Computed values

lithium copper hafnium sulfide LiCuHf4S8 [F-43m]
functional: r²SCAN
computed electronic band gap: 0.00 eV

ordered Sc0.5Al0.5N [Fd-3m]
functional: GGA-PBEsol
computed electronic band gap: 0.77 eV

titanium tin sulfide TiSn2S6 [P-3m1], -1.2% biaxial strain in the (0001) plane
functional: LDA
computed electronic band gap: 0.30 eV

calcium tin hafnium oxide CaSnHf2O6 [Amm2]
functional: HSE06@PBE
computed electronic band gap: 3.95 eV